a free-standing (101) film of 6 cation layers cut from tetragonal (P42/nmc) HfO2, indexed on a 3.6 × 3.6 × 5.2 Å cell, bare, doped with 1 Be for Hf and 1 O vacancy per 45 Å² cell, dopants in the outermost cation layer by PBEsol on r2SCAN+rVV10 geometries (remark: the same calculation in r2SCAN+rVV10 missed its lab check; the doped film is only metastable; the doped film is only metastable with the dopants in the middle) => segregation energy from the film's middle (negative if favorable) -1.893 eV per Be